Simulation summary

According to r2SCAN+rVV10, the reaction C=C + HBr → C(Br)-CH of one molecule with one C=C bond in C$_{96}$H$_{54}$ model of a-C:H at 36 at% H (at one 1.35 Å bond picked for a low transition state, with the attacked C bonded to 1 H and 2 C, and the double bond's other C to 1 H and 2 C at angles of 118° and 125° to the bond, with the molecule beside it, before it reacts) (remark: the glass is a bond-switching model; the molecule is no longer intact at the start) has a distance from the attacked C to the double bond's other C of 1.50 Å, a r(C_attacked–Br_molecule) of 5.47 Å, a distance between the Br of the molecule and the transferred H of 3.69 Å and a distance from the double bond's other C to the transferred H of 1.09 Å.